Q: What does GW (G0W0@r²SCAN) give for RbTaF6 [R-3, no. 148]?
A: The calculated band gap is 11.10 eV.